Simulation summary

| formula | space group | case | method | remark | result |
|---|---|---|---|---|---|
| Cu2Al | I41/amd | (001) surface, 16.7 Å film | r²SCAN+D3(BJ)-ATM | - | N(E) within ~0.2 eV of E_F 0.261 states/eV per atom |
| NbIr3 | P63/mmc | (10-10) surface, 9.6 Å film | rev-vdW-DF2 | - | N(E) within ~0.2 eV of E_F 0.879 states/eV per atom |
| TaNbN | P-3m1, no. 164 | - | HSE06 hybrid DFT | - | N(E) within ~0.2 eV of E_F 0.349 states/eV per atom |
| Sr2TaO4 | I4/mmm, no. 139 | - | r²SCAN+D3(BJ)-ATM | - | N(E) within ~0.2 eV of E_F 0.357 states/eV per atom |
| CaNi4Si2(101) slab | I4/mcm, no. 140 | 10.1 Å thin film | r2SCAN meta-GGA | doubtful: the cells may differ in a second way, such as a distortion that only some of them made, so their differences needn't come from the stated change | N(E) within ~0.2 eV of E_F 0.541 states/eV per atom |
| PdAu2Zn2(0001) slab | R-3m, no. 166 | 9.5 Å thin film | r2SCAN meta-GGA | doubtful | N(E) within ~0.2 eV of E_F 0.235 states/eV per atom |
| CoAu8 | I4/mmm, no. 139 | - | r²SCAN-L | not the ground state; doubtful | N(E) within ~0.2 eV of E_F 0.943 states/eV per atom; electron spin polarization in an energy window around E_F -73.26 %; largest local magnetic moment (spin contribution) 1.839 μB |
| Ta3Ru(110) slab | Fm-3m, no. 225 | 6.8 Å thin film | HSE06 hybrid DFT | - | N(E) within ~0.2 eV of E_F 0.730 states/eV per atom |